First-principles data

r2SCAN run on Sc on In2AsP(110) finished: interface energy = -3.84 J/m²